Compound; Space group; System; Method; Result
orthorhombic Ca₅InGa₂; Fmmm; neutral In antisite on the Ca site (In(Ca)) (14-fold site), vs. pure elements, 32 atoms/cell; PET-OMat-S (machine-learned potential); E_f -0.1 eV
Co5Al6; C2/m; -; DFT-HSE06; mean density of states in a window of roughly ±0.4 eV centred on E_F 0.253 states/eV per atom